DFT results

| Formula | Case | Method | Shortest distance from the molecule's O to the surface's W [Å] | Shortest distance from the molecule's Hf to an inhibitor's O [Å] | Height of the precursor's Hf above the undisturbed layer's top heavy atom [Å] | Net Bader charge of the adsorbed molecule [e] |
|---|---|---|---|---|---|---|
| bare W(110) | tetraisopropoxohafnium adsorbed on a full inhibitor layer of acetylacetone (enol) (bound by Hacac → C5H7O2* + ½ H2; 2.7 per nm²), less one molecule per cell,, 1.48 nm² cell | r²SCAN+rVV10 | 2.12 | 2.14 | 0.4 | 0.01 |